Simulation summary

1T-Se2Ta in P-3m1; r2SCAN; DOS within ~0.4 eV of E_F 0.473 states/eV per atom
hexagonal AsLiSr in P63/mmc; AM05 (remark: doubtful); CBM effective mass 0.41 m_e
tetragonal AgAlTi2 in P4/mmm; PBEsol; elastic stiffness constant C13 110.4 GPa; elastic stiffness constant C33 180.4 GPa; elastic stiffness constant C44 89.48 GPa; isotropic Poisson ratio (VRH) 0.384; aggregate compressional wave velocity V_P 5.281 km/s; transverse acoustic velocity v_T in polycrystalline form 2.293 km/s
monoclinic CuHg2ScTe4 in Cm; HSE06; volume 33.0 Å3/atom